Calculated properties

When a substitutional silicon dopant next to a substitutional boron dopant (Si_C–B_C) in diamond (C) (in its lowest form at each charge) is calculated with HSE06, the lowest principal value of the elastic dipole (positive if it expands the crystal) (charge 0) is 22.7 eV, the middle principal value of the elastic dipole (positive if it expands the crystal) (charge 0) is 33.8 eV and the highest principal value of the elastic dipole (positive if it expands the crystal) (charge 0) is 33.8 eV.
We ran r2SCAN+rVV10//rev-vdW-DF2 on the Langmuir–Hinshelwood step MoH₂* + H* → MoH* + H₂* on the Si-terminated (101̄1) plane of hexagonal-phase MoSi₂ (remark: the same calculation in rev-vdW-DF2 missed its lab check; the surface itself rearranges; an adsorbed atom has sunk below the surface; the saddle is only one stage's, and another may be higher; DFT didn't follow the whole path; the top lies below the separated reactants or products) and found that its activation barrier from the separately adsorbed reactants is 0.99 eV.
When the aqueous half-reaction [Ru(C3H4N2)(H2O)5]³⁺ + e⁻ ⇌ [Ru(C3H4N2)(H2O)5]²⁺ (ligand, in any protonation state: pyrazole) is calculated with LC-ωPBE-D3(BJ)/SMD//B3LYP-D4 with no outer waters and a literature proton hydration energy (remark: the same calculation in ωB97M-V/SMD missed its lab check; the method's mean absolute error on like measurements is 0.44 V), the standard reduction potential vs SHE is 0.74 V.
We ran G0W0@r2SCAN + r2SCAN relaxation energies on Au on C's site in 4H-SiC (P63mc) (on the 2b site with 4 Si neighbours at a mean 1.88 Å) (remark: spin-orbit coupling matters here, and is left out; less sure for a partly filled d or f shell; the host's gap may be too narrow; a doubtful quasiparticle; not converged with the cell's size; not checked against measurements) and found that its transition level above valence band (0/-1) is 3.05 eV.
When interstitial C at the asymmetric 52.2° grain boundary (3 -4 0)/(2 -11 10) (Σ75) in bcc W (site ranked 2 of 135 from the most stable by a learned potential, 0.66 solute atoms per nm²) is calculated with PBEsol + Landauer transport (remark: the same calculation in r2SCAN missed its lab check on pure metals' clean boundaries), the specific resistance added to the clean boundary's is -0.003 fΩ m², the specific resistance is 1.47 fΩ m², the mean electron reflection probability (incident from the (3 -4 0) grain) is 56.5 %, the mean electron reflection probability (incident from the (2 -11 10) grain) is 57.1 % and the Landauer conductance per area is 0.3856 ×10¹⁵ S/m².
When the reaction CH3CH(CH3)O* → CH3CHCH3* + O* on Si-terminated C54-TiSi2(111) is calculated with harmonic transition-state theory on rev-vdW-DF2 (remark: this method missed its lab check on barriers), the log10 of the forward rate constant in s⁻¹ (200 °C) is 3.6, the log10 of the forward rate constant in s⁻¹ (300 °C) is 5.4, the log10 of the forward rate constant in s⁻¹ (400 °C) is 6.6 and the log10 of the backward rate constant in s⁻¹ (300 °C, per site at unit coverages) is -0.8.
We ran BEEF-vdW on rev-vdW-DF2 geometries on an ordered monolayer of the carboxylic acid C12H24O2 (R-COOH → RCOO* + H*, R = undecyl, H* on a surface anion) on bare (111)-oriented Cu₂O surface (remark: not checked against measurements; a non-stoichiometric surface may be more stable; a small difference, which magnifies errors; at one density or more, not every molecule is bonded to the surface; at one density or more, protons moved, so the layer isn't quite the equation's product; at one density or more, includes a rearrangement of the surface) and found that its reaction energy per added molecule (on going from 3.23 to 4.84 per nm², negative if favourable) is -1.1 eV.
When gaseous GaEt3⁻ (doublet, anion of: triethylgallium (TEGa)) is calculated with ωB97X-D3(BJ) (remark: the ion is at best metastable), the Ga-C distance (center to ligand) is 2.041 Å and the C-Ga-C angle is 110 degrees.